O vacancy with added 2 H near the interface of amorphous Al2O3 on SnO(001), z = 1.1 Å into amorphous Al2O3, with z = 0 at interface 1; r²SCAN+rVV10 (remark: one site in one model; one charge is only metastable; the same calculation in HSE06 missed its lab check); trap energy E_T − E_V for the +2/0 transition, with respect to the SnO valence band -0.52 eV